gaseous In(SH)⁻, doublet, anion of: (sulfanyl)indium | ωB97X-D3(BJ) | Hirshfeld charge on the In atom -0.51 e | Hirshfeld charge on the sulfanyl ligand -0.49 e | Hirshfeld spin population on the In atom 0.93 | Hirshfeld spin population on the sulfanyl ligand 0.07
gaseous InCl(NEt2)⁻, singlet, anion of: chloro(diethylamido)indium | ωB97X-D3(BJ) | Hirshfeld charge on the In atom 0.00 e | Hirshfeld charge on the Cl atom -0.49 e | Hirshfeld charge on the diethylamido ligand -0.51 e
gaseous InO2, name: indium dioxide | ωB97X-D3(BJ) | Hirshfeld charge on the In atom 0.78 e | least positive Hirshfeld charge on one O atom -0.52 e | most positive Hirshfeld charge on one O atom -0.26 e | Hirshfeld spin population on the In atom 0.02 | lowest Hirshfeld spin population on one O atom 0.02 | highest Hirshfeld spin population on one O atom 0.96
gaseous InH(OH)2⁻, doublet, anion of: hydridodihydroxoindium | ωB97X-D3(BJ) | Hirshfeld charge on the In atom 0.09 e | Hirshfeld charge on the lone H on the central In -0.21 e | least positive Hirshfeld charge on one hydroxo ligand -0.45 e | most positive Hirshfeld charge on one hydroxo ligand -0.44 e | Hirshfeld spin population on the In atom 0.73 | Hirshfeld spin population on the lone H on the central In 0.12
gaseous InOCl⁺, doublet, cation of: chlorooxoindium | ωB97X-D3(BJ) | Hirshfeld charge on the In atom 1.13 e | Hirshfeld charge on the O atom -0.13 e | Hirshfeld charge on the Cl atom 0.00 e | Hirshfeld spin population on the In atom 0.03 | Hirshfeld spin population on the O atom 0.98 | Hirshfeld spin population on the Cl atom -0.01
gaseous InH3(py)⁺, doublet, in loosely held pieces, cation of: trihydrido(pyridine)indium | ωB97X-D3(BJ) | Hirshfeld charge on the In atom 0.43 e | Hirshfeld spin population on the In atom 0.74
gaseous InFBr2⁻, doublet, anion of: dibromofluoroindium | ωB97X-D3(BJ) | Hirshfeld charge on the In atom 0.25 e | Hirshfeld charge on the F atom -0.44 e | Hirshfeld charge on each Br atom -0.41 e | Hirshfeld spin population on the In atom 0.68 | Hirshfeld spin population on the F atom 0.07 | Hirshfeld spin population on each Br atom 0.13
gaseous InF2Br, name: bromodifluoroindium | ωB97X-D3(BJ) | Hirshfeld charge on the In atom 0.82 e | Hirshfeld charge on each F atom -0.34 e | Hirshfeld charge on the Br atom -0.14 e
gaseous In(AsH3), name: (arsine)indium | ωB97X-D3(BJ) | Hirshfeld charge on the In atom -0.08 e | Hirshfeld charge on the arsine ligand 0.08 e | Hirshfeld spin population on the In atom 0.85 | Hirshfeld spin population on the arsine ligand 0.15
gaseous InCl2(dmp), name: dichloro(3-dimethylaminopropyl)indium | ωB97X-D3(BJ) | Hirshfeld charge on the In atom 0.51 e | Hirshfeld charge on each Cl atom -0.32 e | Hirshfeld charge on the 3-dimethylaminopropyl ligand 0.13 e
gaseous InBr⁺, doublet, cation of: indium monobromide | ωB97X-D3(BJ) | Hirshfeld charge on the In atom 0.93 e | Hirshfeld charge on the Br atom 0.07 e | Hirshfeld spin population on the In atom 0.61 | Hirshfeld spin population on the Br atom 0.39
gaseous In(OiPr)2, name: diisopropoxoindium | ωB97X-D3(BJ) | Hirshfeld charge on the In atom 0.50 e | Hirshfeld charge on each isopropoxo ligand -0.25 e | Hirshfeld spin population on the In atom 0.59 | Hirshfeld spin population on each isopropoxo ligand 0.20
gaseous InH2(NHMe)⁺, doublet, cation of: dihydrido(methylamido)indium | ωB97X-D3(BJ) | Hirshfeld charge on the In atom 0.77 e | Hirshfeld charge on each lone H on the central In -0.07 e | Hirshfeld charge on the methylamido ligand 0.37 e | Hirshfeld spin population on the In atom 0.03 | Hirshfeld spin population on each lone H on the central In 0 | Hirshfeld spin population on the methylamido ligand 0.97
gaseous InBr3(NHMe2), name: tribromo(dimethylamine)indium | ωB97X-D3(BJ) | Hirshfeld charge on the In atom 0.45 e | Hirshfeld charge on each Br atom -0.25 e | Hirshfeld charge on the dimethylamine ligand 0.30 e
gaseous InMe2F, name: fluorodimethylindium | ωB97X-D3(BJ) | Hirshfeld charge on the In atom 0.70 e | Hirshfeld charge on each methyl ligand -0.15 e | Hirshfeld charge on the F atom -0.41 e
gaseous InMe(SH)⁻, singlet, anion of: methyl(sulfanyl)indium | ωB97X-D3(BJ) | Hirshfeld charge on the In atom -0.12 e | Hirshfeld charge on the methyl ligand -0.40 e | Hirshfeld charge on the sulfanyl ligand -0.47 e